Calculations on the GaCuZr₄ (101) surface (space group P4/mcc) (6.1-Å-thick slab) with r2SCAN meta-GGA yield a surface formation energy of 1.76 J m⁻².
Calculations on the Bi₂SnBa (110) surface (space group Cmcm) (9.0-Å-thick slab) with vdW-DF3-opt2 (remark: doubtful: it includes the strain energy of another functional's geometry) yield a surface formation energy of 0.60 J m⁻².
With r2SCAN meta-GGA, we obtain for the Ga₄Sc₃Ge₂ (101̄0) surface (space group P6̄2m) (5.9-Å-thick slab) a surface formation energy of 0.95 J m⁻².
With SevenNet-l3i5 (machine-learned potential), we obtain for the ZnHg₂S₃ (010) surface (space group Cmc2₁) (3.5-Å-thick slab) a surface formation energy of 0.14 J m⁻².
Calculations on the Sn₂Ga₃PtY₃ (101̄0) surface (space group P6̄2m) (18.8-Å-thick slab) with MACE-MPA-0 (machine-learned potential) yield a surface formation energy of 0.84 J m⁻².
Calculations on the CaRbBrI₂ (010) surface (space group P2₁/m) (9.2-Å-thick slab) with r2SCAN meta-GGA yield a surface formation energy of 0.18 J m⁻².
Calculations on the (112̄0) face of dimolybdenum carbide (Mo₂C) (space group R3̄m) (5.9-Å-thick slab) with r2SCAN meta-GGA yield a surface formation energy of 3.28 J m⁻².
With r2SCAN meta-GGA, we obtain for the (100) surface of ZrTi3Ge2 (space group I4mm) (5.6 Å film) a surface formation energy of 2.12 J m⁻².